First-principles data

An O atom (neighbours Ga at 1.92 Å (which has 5 O), Ga at 1.99 Å (6 O), Ga at 2.11 Å (5 O), In at 2.30 Å (4 O); 3.49 Å from the defect) at an O vacancy holding one H (charge 0; as H on metal; the missing O was bonded to 1 In and 2 Ga; nearest metals Ga at 2.0 Å, Ga at 2.3 Å, In at 2.4 Å, In at 2.7 Å and In at 3.5 Å) in In-Ga-O in the amorphous phase (In:Ga at. ratio 1:1) was studied in HSE06 on r2SCAN geometries (remark: not checked against measurements; a learned potential made the glass; this form is never the stable one in HSE06), where its isotropic ¹⁷O hyperfine coupling equals -45.3 MHz, its principal ¹⁷O hyperfine value (smallest in size) equals -32.2 MHz, its principal ¹⁷O hyperfine value (middle in size) equals -32.4 MHz and its principal ¹⁷O hyperfine value (largest in size) equals -71.3 MHz.
An O atom (neighbours Zn at 1.93 Å (which has 5 O), In at 2.09 Å (5 O), In at 2.12 Å (4 O), Zn at 2.36 Å (4 O); 4.39 Å from the defect) at an O vacancy holding one H (charge 0; as H on metal; the missing O was bonded to 3 In; nearest metals In at 2.0 Å, In at 2.2 Å, In at 2.3 Å, Zn at 3.1 Å and In at 3.1 Å) in InGaZnO4 in the amorphous phase was studied in DFT-r2SCAN (remark: not checked against measurements; a learned potential made the glass; the structure isn't a minimum in HSE06; it may ionize in a larger cell; this form is never the stable one in HSE06), where its isotropic ¹⁷O hyperfine coupling equals -56.2 MHz, its principal ¹⁷O hyperfine value (smallest in size) equals -46.4 MHz, its principal ¹⁷O hyperfine value (middle in size) equals -46.8 MHz and its principal ¹⁷O hyperfine value (largest in size) equals -75.3 MHz.
Within DFT-r2SCAN, an O atom (neighbours In at 2.12 Å (which has 5 O), In at 2.13 Å (3 O), Zn at 2.19 Å (5 O), In at 2.23 Å (6 O); 2.92 Å from the defect) at an O vacancy with one H 2.7 Å away (charge 0; as H on metal; the missing O was bonded to 3 In; the metals nearest to the vacant site are In at 1.7 Å, Zn at 2.4 Å, In at 2.5 Å, Zn at 2.5 Å and Zn at 3.2 Å) in amorphous In-Zn oxide (In:Zn = 2:1) (remark: not checked against measurements; a learned potential made the glass; the structure isn't a minimum in HSE06; it may ionize in a larger cell; this form is never the stable one in HSE06) is found to have an isotropic ¹⁷O hyperfine coupling of -23.6 MHz, a principal ¹⁷O hyperfine value (smallest in size) of -16.2 MHz, a principal ¹⁷O hyperfine value (middle in size) of -16.4 MHz and a principal ¹⁷O hyperfine value (largest in size) of -38.1 MHz.
An O atom (neighbours In at 2.07 Å (which has 5 O), In at 2.15 Å (6 O), In at 2.33 Å (7 O), In at 2.38 Å (7 O); 3.71 Å from the defect) at an O vacancy holding one H (charge 0; as H on metal; the missing O was bonded to 2 In and 2 Ga; nearest metals In at 1.8 Å, Ga at 2.1 Å, In at 2.5 Å, Ga at 2.9 Å and In at 3.0 Å) in In-Ga-O in the amorphous phase (In:Ga at. ratio 2:1) was studied in DFT-r2SCAN (remark: not checked against measurements; a learned potential made the glass; it may ionize in a larger cell; this form is never the stable one in HSE06), where its isotropic ¹⁷O hyperfine coupling equals -27.0 MHz, its principal ¹⁷O hyperfine value (smallest in size) equals -18.0 MHz, its principal ¹⁷O hyperfine value (middle in size) equals -18.1 MHz and its principal ¹⁷O hyperfine value (largest in size) equals -44.8 MHz.
An O atom (neighbours Ga at 1.82 Å (which has 3 O), Zn at 2.00 Å (4 O), In at 2.11 Å (5 O); 2.86 Å from the defect) at an O vacancy holding one H (charge 0; as H on metal; the missing O was bonded to 1 In, 2 Ga and 1 Zn; nearest metals Ga at 1.9 Å, Zn at 2.1 Å, Ga at 2.5 Å, In at 2.7 Å and Ga at 3.3 Å) in amorphous In-Ga-Zn-O (In:Ga:Zn = 2:3:1) was studied in HSE06 on r2SCAN geometries (remark: not checked against measurements; a learned potential made the glass; it may ionize in a larger cell; this form is never the stable one in HSE06), where its isotropic ¹⁷O hyperfine coupling equals -56.7 MHz, its principal ¹⁷O hyperfine value (smallest in size) equals -48.6 MHz, its principal ¹⁷O hyperfine value (middle in size) equals -49.4 MHz and its principal ¹⁷O hyperfine value (largest in size) equals -72.0 MHz.
An O atom (neighbours Ga at 1.79 Å (which has 3 O), Ga at 1.84 Å (5 O), Ga at 2.22 Å (5 O); 4.27 Å from the defect) at an O vacancy holding one H (charge 0; as H on metal; the missing O was bonded to 4 Ga; nearest metals Ga at 1.9 Å, Ga at 2.1 Å, Ga at 2.5 Å, Ga at 2.5 Å and Ga at 2.6 Å) in In-Ga-O in the amorphous phase (In:Ga at. ratio 1:5) was studied in HSE06 on r2SCAN geometries (remark: not checked against measurements; a learned potential made the glass; it may ionize in a larger cell; this form is never the stable one in HSE06), where its isotropic ¹⁷O hyperfine coupling equals -75.9 MHz, its principal ¹⁷O hyperfine value (smallest in size) equals -66.2 MHz, its principal ¹⁷O hyperfine value (middle in size) equals -66.7 MHz and its principal ¹⁷O hyperfine value (largest in size) equals -94.7 MHz.
An O atom (neighbours Zn at 1.99 Å (which has 4 O), Zn at 2.01 Å (4 O), In at 2.13 Å (6 O), In at 2.24 Å (5 O); 3.48 Å from the defect) at an O vacancy with one H 2.1 Å away (charge 0; as H on metal; the missing O was bonded to 2 In, 1 Ga and 1 Zn; the metals nearest to the vacant site are In at 1.7 Å, In at 1.8 Å, Ga at 2.5 Å, Zn at 2.6 Å and Zn at 3.2 Å) in amorphous In-Ga-Zn-O (In:Ga:Zn = 2:1:3) was studied in HSE06 on r2SCAN geometries (remark: not checked against measurements; a learned potential made the glass; this form is never the stable one in HSE06), where its isotropic ¹⁷O hyperfine coupling equals -26.6 MHz, its principal ¹⁷O hyperfine value (smallest in size) equals -17.4 MHz, its principal ¹⁷O hyperfine value (middle in size) equals -17.5 MHz and its principal ¹⁷O hyperfine value (largest in size) equals -44.8 MHz.
An O atom (neighbours Ga at 1.79 Å (which has 3 O), Ga at 1.82 Å (4 O), Zn at 2.08 Å (5 O); 3.11 Å from the defect) at an O vacancy with one H 2.2 Å away (charge 0; as H on metal; the missing O was bonded to 2 Ga and 1 Zn; the metals nearest to the vacant site are Ga at 1.8 Å, Ga at 2.0 Å, Zn at 2.4 Å, Ga at 3.1 Å and Ga at 3.1 Å) in Ga-Zn-O in the amorphous phase (Ga:Zn at. ratio 5:1) was studied in HSE06 on r2SCAN geometries (remark: not checked against measurements; a learned potential made the glass; this form is never the stable one in HSE06), where its isotropic ¹⁷O hyperfine coupling equals -8.7 MHz, its principal ¹⁷O hyperfine value (smallest in size) equals 3.3 MHz, its principal ¹⁷O hyperfine value (middle in size) equals 3.8 MHz and its principal ¹⁷O hyperfine value (largest in size) equals -33.0 MHz.
Within DFT-r2SCAN, an O atom (neighbours Ga at 1.83 Å (which has 4 O), Zn at 1.93 Å (3 O), Zn at 2.05 Å (4 O); 3.37 Å from the defect) at an O vacancy with one H 2.9 Å away (charge 0; as H on metal; the missing O was bonded to 1 Ga and 3 Zn; the metals nearest to the vacant site are Zn at 1.7 Å, Zn at 1.9 Å, Ga at 3.4 Å, Zn at 3.4 Å and Ga at 3.6 Å) in Ga-Zn-O in the amorphous phase (Ga:Zn at. ratio 1:2) (remark: not checked against measurements; a learned potential made the glass; this form is never the stable one in HSE06) is found to have an isotropic ¹⁷O hyperfine coupling of -33.3 MHz, a principal ¹⁷O hyperfine value (smallest in size) of -27.2 MHz, a principal ¹⁷O hyperfine value (middle in size) of -27.4 MHz and a principal ¹⁷O hyperfine value (largest in size) of -45.2 MHz.
An O atom (neighbours Ga at 1.93 Å (which has 4 O), Ga at 1.96 Å (3 O), Ga at 2.05 Å (4 O), In at 2.31 Å (5 O); 3.44 Å from the defect) at an O vacancy holding one H (charge 0; as H on metal; the missing O was bonded to 2 In and 2 Ga; nearest metals Ga at 1.7 Å, Ga at 2.3 Å, In at 2.4 Å, In at 2.6 Å and Ga at 3.6 Å) in amorphous In-Ga oxide (In:Ga = 1:2) was studied in LAK on r2SCAN geometries (remark: not checked against measurements; a learned potential made the glass; it may ionize in a larger cell; this form is never the stable one in HSE06), where its isotropic ¹⁷O hyperfine coupling equals -88.0 MHz, its principal ¹⁷O hyperfine value (smallest in size) equals -79.0 MHz, its principal ¹⁷O hyperfine value (middle in size) equals -80.0 MHz and its principal ¹⁷O hyperfine value (largest in size) equals -107 MHz.
Within LAK on r2SCAN geometries, an O atom (neighbours Zn at 2.04 Å (which has 4 O), In at 2.07 Å (4 O), In at 2.19 Å (5 O); 2.4 Å from the defect) at an O vacancy holding one H (charge 0; as H on metal; the missing O was bonded to 3 In; nearest metals In at 2.0 Å, In at 2.3 Å, Zn at 2.8 Å, In at 2.8 Å and Zn at 3.2 Å) in In-Zn-O in the amorphous phase (In:Zn at. ratio 1:1) (remark: not checked against measurements; a learned potential made the glass; it may ionize in a larger cell; this form is never the stable one in HSE06) is found to have an isotropic ¹⁷O hyperfine coupling of -73.0 MHz, a principal ¹⁷O hyperfine value (smallest in size) of -54.0 MHz, a principal ¹⁷O hyperfine value (middle in size) of -55.0 MHz and a principal ¹⁷O hyperfine value (largest in size) of -111 MHz.
An O atom (neighbours Ga at 1.87 Å (which has 3 O), Ga at 1.88 Å (4 O), Zn at 1.90 Å (3 O); 2.89 Å from the defect) at an O vacancy holding one H (charge 0; as H on metal; the missing O was bonded to 2 Ga and 2 Zn; nearest metals Zn at 1.8 Å, Ga at 2.1 Å, Zn at 2.6 Å, Ga at 2.8 Å and Zn at 3.1 Å) in Ga-Zn-O in the amorphous phase (Ga:Zn at. ratio 1:1) was studied in DFT-r2SCAN (remark: not checked against measurements; a learned potential made the glass; it may ionize in a larger cell; this form is never the stable one in HSE06), where its isotropic ¹⁷O hyperfine coupling equals -148 MHz, its principal ¹⁷O hyperfine value (smallest in size) equals -142 MHz, its principal ¹⁷O hyperfine value (middle in size) equals -142 MHz and its principal ¹⁷O hyperfine value (largest in size) equals -159 MHz.
Within DFT-r2SCAN, an O atom (neighbours Ga at 1.89 Å (which has 4 O), Ga at 1.95 Å (5 O), Ga at 1.98 Å (5 O); 3.2 Å from the defect) at an O vacancy holding one H (charge 0; as H on metal; the missing O was bonded to 2 Ga and 1 Zn; nearest metals Zn at 1.7 Å, Ga at 1.8 Å, Ga at 2.2 Å, Zn at 3.8 Å and Zn at 3.8 Å) in Ga-Zn-O in the amorphous phase (Ga:Zn at. ratio 2:1) (remark: not checked against measurements; a learned potential made the glass; the structure isn't a minimum in HSE06; it may ionize in a larger cell; this form is never the stable one in HSE06) is found to have an isotropic ¹⁷O hyperfine coupling of -74.3 MHz, a principal ¹⁷O hyperfine value (smallest in size) of -63.6 MHz, a principal ¹⁷O hyperfine value (middle in size) of -63.8 MHz and a principal ¹⁷O hyperfine value (largest in size) of -95.4 MHz.
Within DFT-r2SCAN, an O atom (neighbours Ga at 1.89 Å (which has 3 O), Ga at 1.89 Å (4 O), Ga at 1.97 Å (5 O); 2.98 Å from the defect) at an O vacancy holding one H (charge 0; as H on metal; the missing O was bonded to 3 Ga; nearest metals Ga at 1.8 Å, Ga at 2.3 Å, Ga at 2.8 Å, Ga at 3.1 Å and Ga at 3.6 Å) in Ga2O3 in the amorphous phase (remark: not checked against measurements; a learned potential made the glass; this form is never the stable one in HSE06) is found to have an isotropic ¹⁷O hyperfine coupling of -72.0 MHz, a principal ¹⁷O hyperfine value (smallest in size) of -57.0 MHz, a principal ¹⁷O hyperfine value (middle in size) of -57.0 MHz and a principal ¹⁷O hyperfine value (largest in size) of -101 MHz.